O20 Sn7 Zr3 in Cmmm, #65; r²SCAN (remark: without LO-TO splitting); highest zone-center phonon: 764 cm⁻¹
B2 Dy1 Fe5 in Immm, #71, (100)-oriented surface; r²SCAN; work function: 3.75 eV
Co1 Fe8 in I4/mmm, #139, (321)-oriented surface; r²SCAN; work function: 4.05 eV
Pb2TeSe in R-3m; r2SCAN+rVV10; bulk modulus: 49 GPa